Calculated properties

ordered Ta0.5Nb0.5Co3 in P-6m2, No. 187 | r²SCAN | formation energy: -0.04 eV per atom
HfZr3O8 in P-4m2 | RPBE (remark: doubtful: it includes the strain energy of another functional's geometry) | formation energy: -3.22 eV per atom
W2GeSiTe8 in Pmmm | r²SCAN+rVV10 (remark: doubtful: it includes the strain energy of another functional's geometry) | formation energy: 0.31 eV per atom
HfGeSi2O8 in Pmmm, No. 47 | SevenNet-0 (machine-learned potential) | formation energy: -2.47 eV per atom
InTe3 in R3m, No. 160 | GGA-PBEsol | formation energy: -0.02 eV per atom
Nb3W3C5 in Cm, No. 8 | PW91 (remark: doubtful: it includes the strain energy of another functional's geometry) | formation energy: -0.31 eV per atom
LuPb2AsS6 in P4/mmm, No. 123 | GGA-PBE | formation energy: -0.39 eV per atom
Td-tungsten diselenide | PBE+D3(BJ) | formation energy: -0.45 eV per atom; vs measured: WSe2 (P63/mmc): formation enthalpy = -185.5 kJ/mol, or -0.6409 eV/atom (powder, 298.15 K, fluorine combustion calorimetry)
TiHfSiN in R3m, No. 160 | optB88-vdW (remark: doubtful: it includes the strain energy of another functional's geometry) | formation energy: -1.12 eV per atom
NaLiCu2Se2 in Immm, No. 71 | r²SCAN | formation energy: -0.62 eV per atom
SnSi2CGe2 in P3m1, No. 156 | rSCAN (remark: doubtful: it includes the strain energy of another functional's geometry) | formation energy: 0.38 eV per atom
zinc metasilicate (ZnSiO3) in R3c, No. 161 | GGA-PBE | formation energy: -1.97 eV per atom; vs measured: ZnSiO3 (phase not stated): formation enthalpy = -1263 kJ/mol (298 K)
Nd2Co2In in Pbam, No. 55 | GGA-PBE | formation energy: -0.20 eV per atom
Fe4Ni in Fmmm, No. 69 | DFT-LDA | formation energy: 0.03 eV per atom
La3AlO6 in P3m1, No. 156 | r²SCAN (remark: doubtful: it includes the strain energy of another functional's geometry) | formation energy: -3.30 eV per atom
Li3Fe4NiO8 in C2/m, No. 12 | PBE+U | formation energy: -1.81 eV per atom
WTaP2I2 in P-6m2 | PET-OMat-S (machine-learned potential) (remark: doubtful: it includes the strain energy of another functional's geometry) | formation energy: 0.30 eV per atom
BaMnPbAs in Imm2, No. 44 | MACE-MPA-0 (machine-learned potential) | formation energy: -0.31 eV per atom
nickel germanate (Ni2GeO4) in Fd-3m, No. 227, ferromagnetic | DFT-LDA (remark: doubtful: it includes the strain energy of another functional's geometry) | formation energy: -1.30 eV per atom
RbBH8O7 in P-1, No. 2 | MACE-MPA-0+D3(BJ) (machine-learned potential) | formation energy: -1.43 eV per atom
TiVC2 in R-3m, No. 166 | WC | formation energy: -0.79 eV per atom
Ti2NbVSi4 in Pmmm, No. 47 | r²SCAN | formation energy: -0.43 eV per atom
In2GaAl4P7 in Imm2, No. 44 | LAK (remark: doubtful: it includes the strain energy of another functional's geometry) | formation energy: -0.63 eV per atom
Al4P2AsSb in R3m, No. 160 | GGA-PBE | formation energy: -0.43 eV per atom